According to r²SCAN on HSE06 geometries, a vacancy of O next to a vacancy of O in HfSiO4 (space group I41/amd) (charge +1, spin 1/2, about C2v symmetry, nucleus: Hf with 7 O at 2.03 to 2.25 Å, 3.67 Å from the atom with the most spin, mean of 2 alike) (remark: hardly checked against measurements for such a metal; the orbital term is left out, and may be large; the isotropic part lacks core polarization) has an isotropic hyperfine coupling constant of ¹⁷⁷Hf of 37.4 MHz and a dipolar ¹⁷⁷Hf hyperfine coupling constant T (A∥ = a_iso + 2T) of 4.98 MHz.

According to r²SCAN on HSE06 geometries, the C(O)-F(O) complex in monoclinic hafnium dioxide (charge 0, spin 1/2, on the O site with 4 Hf at a mean 2.20 Å and the O site with 3 Hf at a mean 2.08 Å, about C1 symmetry, nucleus: Hf with 5 O at 2.02 to 2.27 Å, 1 C at 2.19 Å and 1 F at 2.34 Å, 2.19 Å from the atom with the most spin) (remark: this charge is never the stable one; the isotropic part lacks core polarization) has an isotropic hyperfine coupling constant of ¹⁷⁷Hf of 26.3 MHz and a dipolar ¹⁷⁷Hf hyperfine coupling constant T (A∥ = a_iso + 2T) of 5.06 MHz.

At the r²SCAN on HSE06 geometries level, a La(Hf) center in monoclinic hafnium zirconate (space group Pc, no. 7) (polar orthorhombic phase, Hf and Zr in alternate (001) planes, charge +1, spin 1, about C1 symmetry, nucleus: Hf with 7 O at 2.02 to 2.25 Å, 7.2 Å from the atom with the most spin) (remark: a lower, rearranged state exists; the defect's images may have set the spin's place; the isotropic part lacks core polarization) shows an isotropic hyperfine coupling constant of ¹⁷⁷Hf of -10.8 MHz and a dipolar ¹⁷⁷Hf hyperfine coupling constant T (A∥ = a_iso + 2T) of -0.41 MHz.